DFT results

crystal	space group	theory	D(E) averaged from about 0.4 eV below to about 0.4 eV above EF [states/eV per atom]
CoSiTa	Pnma	LAK	0.354
C8Si5W3	P3m1	DFT-PBEsol	0.378